First-principles data

| Crystal | Symmetry | Case | Theory | Remark | Result |
|---|---|---|---|---|---|
| V_O + F near the Si₄O₅N₂/Si(001) interface | - | in the amorphous Si₄O₅N₂, 1.5 Å away from interface 1 | r2SCAN | one site in one model; shallow levels aren't counted; the passivant doesn't stay bonded at the defect | ground-state charge state in the p-type limit (EF at the Si VBM) 1 e; stable charge state at the Si CBM -1 e |
| hydroxylated anatase TiO₂(001) surface (4.7 terminal OH/nm²) | - | N atom (bonded to 2 C, and to Ti of the surface) of intact adsorbed pyridine, coverage = 0.78/nm2 | HSE06 ΔSCF on r2SCAN+rVV10 geometries | the real surface's full reconstruction is left out | N 1s BE (vs. E_vac of the adsorbate-free surface, one-point calibration to experiment) 405.11 eV |
| ordered Hf₀.₅Zr₀.₅O₂ | Pc | H-W pair (Hᵢ–W(Hf)), polar orthorhombic phase, Hf and Zr in alternate (001) planes, charge +1, C1 symmetry, local vibrational mode: the 2nd highest of 3, a bend or wag of H across its bond to O | r2SCAN | - | harmonic vibrational frequency 1006 cm⁻¹; harmonic LVM frequency with one ¹⁶O located 0.97 Å from the defect H replaced by ¹⁸O 1005 cm⁻¹ |
| a shorted capacitor of tetragonal (P4mm) PbTiO3 (001) on SrO-ended SrRuO3(001) and under Au(001) | - | 17 cation planes thick, ending in TiO2, cubic perovskite SrRuO3 and fcc Au strained to fit the film, abrupt single-domain model, polarized away from the top interface, at the interface that the polarization points away from | r2SCAN+rVV10 | not checked against measurements; the top electrode is strained by up to 5.7% | vertical distance between the outermost film cations and the electrode's surface plane 2.58 Å; first-layer buckling of the electrode 0.00 Å; Bader charge per unit area of the electrode half nearer the interface 1.42 e/nm²; average atoms-in-molecules (AIM) charge q(O) of the film's outermost oxygen -1.16 e; signed distance from the film's outermost cation plane to its outermost oxygen atom (outward positive) 0.25 Å |
| adsorbed layer of CH₂CHCH₂ on Al-terminated Ni₂Al₃(101̄1) | - | in-plane cell area 1.21 nm² | rev-vdW-DF2 | - | Φ(θ = 3.3 nm⁻²) 3.91 eV; average QTAIM (Bader) charge per adsorbate at 3.3 nm⁻² -1.41 e; Φ(θ = 4.1 nm⁻²) 4.02 eV; average QTAIM (Bader) charge per adsorbate at 4.1 nm⁻² -1.49 e; Φ(θ = 5.0 nm⁻²) 4.31 eV; average QTAIM (Bader) charge per adsorbate at 5.0 nm⁻² -1.14 e |
| first transition state in the aqueous oxidation of the Si-H bond of SiF3-H by H2SO5 | - | 3 further explicit waters, etchant at 1 mol/L, its parts already together, multistep oxidation; at this point: Si-O forms and H transfer | ωB97M-V/SMD//B3LYP-D4 | - | WBI(Si–H_leaving) 0.84; IAO charge on the central Si atom 1.79 e; IAO atomic charge on the departing H atom -0.22 e; Si-O Wiberg bond order (forming bond) 0.35 |
| rocksalt MgO | - | substitutional Co on the Mg site (Co(Mg)), μ_tot(q = +2) = 1 μB, μ_tot(q = +1) = 0 μB | HSE06 | the spin is unsure; such energies were too low in their lab check | photon energy of vertical emission on electron capture at charge +2, if radiative 5.14 eV; E_opt (vertical), hole photoionization to the valence band from charge +2 1.40 eV |
| surface reaction CHC(O)CHC(O)O* + O* ⟶ CC(O)CHC(O)O* + OH* on the Rh(100) slab | - | - | r2SCAN+rVV10//rev-vdW-DF2 | the same calculation in rev-vdW-DF2 missed its lab check | reaction barrier referenced to the separately adsorbed reactants 1.17 eV |
| O-covered Au(111) at a coverage of 1.1 O atoms/nm², starting from the clean surface | - | surface area of 0.87 nm² per cell | r2SCAN+rVV10 | - | pre-modification mean Bader charge of surface Au that becomes bonded to 1 added O -0.03 e; mean QTAIM (Bader) atomic charge of surface Au in the modified surface, 1 added O attached 0.19 e; avg. Au-Au back bond length, surface before modification, intact bonds, surface Au with 1 added O 2.907 Å; average length of the unbroken Au–Au back bonds after surface modification, for surface Au atoms with 1 added O attached 2.979 Å |
| zinc-blende GaAs | F-43m | Ga on As's site, net spin 0 μB at charge 0 and 1 μB at charge -1 | HISS | the spin is unsure; from an extrapolated curve; such barriers missed their lab check, and real ones can be far lower | classical electron capture barrier at charge 0 from the configuration coordinate diagram 0.08 eV |
| the second transition state in the aqueous cleavage of the Hf-O bond of Hf(OH)3-OHf(OH)3 (a cluster model of HfO2) by HF | - | 1 further explicit water, etchant at 1 mol/L, a path on which the metal first binds the new group; at this point: H transfer | B3LYP-D4/C-PCM | - | Hf–O distance to the leaving group 2.024 Å; magnitude of the imaginary frequency ν‡ 1299 cm⁻¹ |
| RuH₂(PF₃)₄* dissociation to RuH₂(PF₃)₃* and PF₃* on the Al-terminated RuAl(100) surface at a precoverage of 13.6 H nm⁻² | - | in-plane cell area 1.61 nm² | harmonic transition-state theory on optB88-vdW//rev-vdW-DF2 | the same calculation in rev-vdW-DF2 missed its lab check on clean surfaces' barriers; an adsorbed state may be short-lived; it may split as it lands; only an estimate, as no saddle converged; may be too fast, as any rise to the separated fragments isn't counted | lg(k_fwd/s⁻¹) at 200 °C 9.2; lg(k_fwd/s⁻¹) at 300 °C 10.1; lg(k_fwd/s⁻¹) at 400 °C 10.8 |
| GaN in the flat-layer P6_3/mmc-type hexagonal structure (planarity imposed), with Zn on 8.33% and Si on 8.33% of cation sites | - | lattice-matched in plane to wurtzite (0001), biaxially strained by -2%, one SQS supercell (Ga₄₀Zn₄Si₄N₄₈) | HSE06 on r2SCAN+rVV10 geometries | this method missed its lab check | calculated band gap (counting any defect levels) 2.90 eV |
| zb-Al₀.₇₅Sc₀.₂₅N:Ca,Si with Ca on 4.17% and Si on 4.17% of cation sites | - | σ = 0, single SQS configuration, Al₃₂Sc₁₂Si₂Ca₂N₄₈ | PBEsol | not checked against measurements | ΔE vs. wurtzite (B4) 114.6 meV per formula unit |
| reaction I2* → 2 I* on Si-terminated MnP-type RhSi(011) (axes b < a < c) precovered with 8.8 Cl per nm² | - | in-plane cell area 1.58 nm² | rev-vdW-DF2 | the saddle has no imaginary mode on a rigid slab | stretched I–I distance of the dissociating bond in the transition state 3.05 Å; q_ads(TS), net Bader charge -0.05 e; ZPE(TS) − ZPE(reactant state) 0.00 eV |
| Si₃N₄/GaN stack with interfaces on the polar GaN faces | - | N atom (bonded to 2 Si at 1.73 to 1.74 Å and 1 Ga at 1.88 Å; 0.0 Å from the defect's centre; 1.1 Å into the amorphous Si3N4 from the interface at the Ga face (0001) of GaN) at an N dangling bond (backed by two Si and one Ga) (charge -1; 1.1 Å into the amorphous Si3N4 from the interface at the Ga face (0001) of GaN) in a stack | HSE06 ΔSCF | atoms' shifts narrowly missed their lab check; one small model of the interface; includes this model's interface dipole | ΔEB(N 1s) with respect to the mean EB inside the GaN without the defect -1.51 eV |